crystal & case & method & remark & result \\
\hline
Si(OEt)4 adsorbed on hydroxylated α-Al2O3(0001), with 15.3 bridging OH per nm² & coverage 0.73 per nm², intact & r²SCAN+rVV10 & - & shortest hydrogen bond (O-H···O, from the surface's H to the acceptor) 1.90 Å; largest change in C-O bond length on adsorption 0.019 Å \\
H2O adsorbed on α-quartz SiO2(10-10) with 7.6 vicinal silanols per nm² & coverage 0.76 per nm², intact & r²SCAN+rVV10 & - & shortest hydrogen bond (O-H···O, from the surface's H to the acceptor) 1.57 Å; largest change in O-H bond length on adsorption 0.018 Å \\
WF6 adsorption complex on O-terminated TiN(111), with the O overlayer continuing the N sublattice at 1 ML and one third of its atoms bonded to H & coverage 1.08 per nm², intact & r²SCAN+rVV10 & an idealized termination & shortest hydrogen bond (O-H···F, from the surface's H to the acceptor) 1.84 Å; largest change in W-F bond length on adsorption 0.057 Å \\
EtI adsorbed on Si(100)-(2×1), with one OH and one H on each dimer, and every OH on the same side of the row & coverage 0.85 per nm², intact & r²SCAN+rVV10 & - & shortest hydrogen bond (O-H···I, from the surface's H to the acceptor) 2.53 Å; largest change in I-C bond length on adsorption 0.006 Å; largest change in C-H bond length on adsorption 0.001 Å; largest change in C-C bond length on adsorption 0.001 Å \\
CF3COOH adsorbed on the β-Si3N4(0001) surface bearing 6.0 F and 6.0 NH groups per nm² & coverage 0.67 per nm², intact & r²SCAN+rVV10 & - & shortest hydrogen bond (O-H···F, from the adsorbate's H to the acceptor) 1.84 Å; largest change in C-O bond length on adsorption -0.016 Å; largest change in O-H bond length on adsorption 0.010 Å; largest change in C-F bond length on adsorption -0.010 Å \\
MeOH adsorbed on GaN(0001), with OH on three in four of the top Ga atoms and H2O on the rest & coverage 0.95 per nm², intact & r²SCAN+rVV10 & the slab has an unscreened polarization field; the surface is metastable, as it has a lower form & shortest hydrogen bond (O-H···O, from the adsorbate's H to the acceptor) 1.56 Å; largest change in O-H bond length on adsorption 0.049 Å; largest change in C-O bond length on adsorption 0.003 Å; largest change in C-H bond length on adsorption -0.002 Å \\
EtCOOH adsorbed on 4H-SiC(0001), with one OH on each top Si atom & coverage 1.02 per nm², intact & r²SCAN+rVV10 & an idealized termination & shortest hydrogen bond (O-H···O, from the adsorbate's H to the acceptor) 1.68 Å; largest change in O-H bond length on adsorption 0.028 Å; largest change in C-O bond length on adsorption -0.026 Å; largest change in C-C bond length on adsorption 0.017 Å \\
Hf(MeCp)2Me(OMe) adsorbed on amorphous HfO2 with 6.7 OH per nm² & coverage 0.42 per nm², intact & r²SCAN+rVV10 & one small patch, and a learned potential made the glass & shortest hydrogen bond (O-H···O, from the surface's H to the acceptor) 1.71 Å; largest change in Hf-O bond length on adsorption 0.079 Å; largest change in Hf-C bond length on adsorption -0.036 Å; largest change in C-O bond length on adsorption 0.029 Å \\